Formula	Symmetry	Functional	Result
Ca5Al2P6	Pbam	DFT (r2SCAN)	conduction-band effective mass along c 0.29 m₀; electron m* (∥ b) 0.46 m₀; effective electron mass in the a direction 1.4 m₀
orthorhombic platinum diselenide	Pbca	r2SCAN+rVV10	average atomic basin volume of platinum from Bader analysis 22.5 Å^3; average atomic basin volume of selenium from Bader analysis 23.1 Å^3